Compound  System  Theory  Remark  Result
isolated Tl⁰–Bi⁰ atom pair  spin-polarized (unrestricted), lowest state found  scalar-relativistic MP2  unlike r2SCAN's  N<sub>α</sub> − N<sub>β</sub> at R = 2.2 Å 0.00
an isolated pair of neutral B and Ar atoms  lowest electronic state found, spin-unrestricted  scalar-relativistic Hartree-Fock  unlike r2SCAN's  N<sub>α</sub> − N<sub>β</sub> at R = 0.3 Å 3; N<sub>α</sub> − N<sub>β</sub> at R = 0.35 Å 3; N<sub>α</sub> − N<sub>β</sub> at R = 0.4 Å 3; N<sub>α</sub> − N<sub>β</sub> at R = 0.45 Å 3; N<sub>α</sub> − N<sub>β</sub> at R = 0.5 Å 3; N<sub>α</sub> − N<sub>β</sub> at R = 1.4 Å 3
isolated Rb⁰–Xe⁰ atom pair  spin-polarized (unrestricted), lowest state found  scalar-relativistic r2SCAN  -  N<sub>α</sub> − N<sub>β</sub> at R = 2.4 Å 1; N<sub>α</sub> − N<sub>β</sub> at R = 2.6 Å 1; N<sub>α</sub> − N<sub>β</sub> at R = 2.8 Å 1; N<sub>α</sub> − N<sub>β</sub> at R = 3 Å 1; N<sub>α</sub> − N<sub>β</sub> at R = 3.25 Å 1; N<sub>α</sub> − N<sub>β</sub> at R = 3.5 Å 1
an isolated pair of neutral Mg and Hg atoms  lowest electronic state found, spin-unrestricted  scalar-relativistic PBE0  unlike r2SCAN's  N<sub>α</sub> − N<sub>β</sub> at R = 1.5 Å 0.00